compound & space group & functional & average Fermi velocity [10⁵ m/s] \\
\hline
tetragonal AuNiAg2 & P4/mmm, no. 123 & DFT-r2SCAN & 4.876 \\